Simulation summary

FeCoAl<sub>2</sub> [I4/mmm, No. 139], (1 1 1) facet; r²SCAN; WF: 4.25 eV
MoBTe<sub>3</sub> [P-3m1, No. 164]; r²SCAN+D4; magnetic moment per atom: 0.00 μB/atom
Zr3Si4Se [Pmmn]; r²SCAN; formation energy: -0.93 eV/atom
Ba<sub>2</sub>ScInTe<sub>5</sub> [Cmc2<sub>1</sub>, No. 36]; r²SCAN+rVV10; density ρ: 5.61 g/cm3; energy relative to the most stable decomposition products: 6 meV/atom; cohesive energy per atom: 4.11 eV/atom
SrBePF [P4/nmm, No. 129]; HSE06; hole Fermi surface complexity factor (HSE06): 5.5; minimum effective mass of holes over all directions at the HSE06 level: 0.41 m_e; smallest HSE06 direct gap between the top two valence bands near the band edge: 0.05 eV; assured N<sub>v</sub>*K* for holes (HSE06): 4.7; assured DOS mass m<sub>d</sub>* for holes from HSE06: 1.68 m_e
Ta<sub>18</sub>Nb<sub>8</sub>HgBi<sub>4</sub> [P4/mmm, No. 123]; r²SCAN; mean atomic volume: 20.8 Å³ per atom
Mg2PdO4 [Cm]; derived from HSE06, and from the study of doping limits (r²SCAN, against HSE06's band edges); width of the Fermi-level window between the doping limits: 0.61 eV
AgBiCu<sub>15</sub>Ga<sub>8</sub>Al<sub>7</sub>Te<sub>32</sub> [P1, No. 1]; HSEsol; formation energy: -0.41 eV/atom
MgZr3C2N2 [R-3m]; r²SCAN; compression modulus: 205 GPa
Na12BiNb3O16 [R3m]; HSE06; calculated E<sub>g</sub> (direct): 3.94 eV
ScCuAl<sub>2</sub> [Fm-3m, No. 225], (3 1 1) facet; r²SCAN; surface energy per unit area: 0.74 J m⁻²
HgBeS<sub>2</sub> [I-42d, No. 122]; r²SCAN; density ρ: 5.92 g/cm3; energy relative to the most stable decomposition products: 45 meV/atom; cohesive energy per atom: 3.23 eV/atom